{"compound": "electron-impact cracking of NbF₄ gas to NbF₃⁺ + F + 2e⁻", "method": "ωB97M-V//ωB97X-D3(BJ)", "remark": "not checked against measurements", "thermochemical threshold energy at 0 K [eV]": 14.02}
{"compound": "MoCl(OH) + Cl⁻ channel of DEA to gaseous MoCl₂(OH)", "method": "r²SCAN-D4//ωB97X-D3(BJ)", "remark": "not checked against measurements", "thermochemical threshold energy at 0 K [eV]": 0.66}